Simulation summary

hexagonal In3Ti5 in P63/mcm by r²SCAN -> maximum magnetic moment on an individual atom 0.79 μ_B, magnetization 0.02 T, magnitude of the spin polarisation P at the Fermi energy 9 %, energy advantage of parallel spin alignment over the best alternative arrangement -6 meV per magnetic atom
rhombohedral Cr3Ga2O12 in R-3 by r²SCAN -> density ρ 3.31 g/cm³, energy above the convex hull of competing phases -28 meV atom⁻¹, cohesive energy Ec 4.78 eV atom⁻¹
monoclinic O2Si(201) in Cc by r²SCAN (remark: may be polar) -> surface energy σ 1.81 J m-2 [measured: O2Si (phase not stated): mean surface energy = 0.307 J/m² (silica)]
triclinic Ca7F8S16Sb8Sr in P1 by r²SCAN+rVV10 -> bulk modulus K 33 GPa
hexagonal B6NbTi2 in P6/mmm by r²SCAN -> formation enthalpy -1.00 eV atom⁻¹
CaYFeO4 in Cmc21, gap: G0W0, wavelength: 193, thickness: 500 by an independent-particle absorption spectrum (r²SCAN+U, shifted to G0W0's gap) -> theoretical blueshift of the optical absorption onset from the electronic band gap 0.22 eV, index of refraction n for 193 nm light 2.26, birefringence Δn at 193 nm 0.420
CaPb3Te4 in Pm-3m, temperature: 600, bands: hse06, carriers: holes, doping: 19 by r²SCAN's bands fitted to HSE06's (with spin-orbit coupling) -> HSE06+SOC band gap of the bands used 0.24 eV
orthorhombic O17SbTaZr6 in Ima2, temperature: 300 by Boltzmann equation in r²SCAN -> r2SCAN average phonon linewidth-to-frequency ratio at 300 K 1.6 %, Wigner coherence term as a fraction of the total lattice thermal conductivity at 300 K (r2SCAN, Boltzmann transport) 14.98 %